At the rMS-RPBEl level, Nb3VMo4 (P4/mmm) shows an electronic DOS in a window of about ±0.2 eV centered on the Fermi energy of 0.624 states/eV per atom.